Calculated properties

Compound & Symmetry & Case & Functional & Total magnetization of the cell [Bohr magnetons] & Largest local spin magnetic moment μ$_{spin}$ [Bohr magnetons] \\
\hline
AgBGeO$_{4}$ & I$\bar{4}$ & neutral V$_{\mathrm{Ge}}$ center, simulation box of 28 atoms & TASK & 4 & 0.536 \\